Calculated properties

Within HSE06, an O atom in an interstitial position near the boundary between monoclinic HfO₂(001) and amorphous SiO₂ (2.3 Å into the monoclinic HfO2 from interface 2, bonded to 3 Hf at charge 0, bonded to 3 Hf at charge -2) (remark: one site in one model; shallow levels aren't counted; the defect moves or rebonds away from this site; its depth differs with its charge) is found to have a preferred charge state with EF at the top of the valence band of monoclinic HfO₂ of 0.00 e and a thermodynamically stable charge q with EF at EC of monoclinic HfO₂ of -2 e.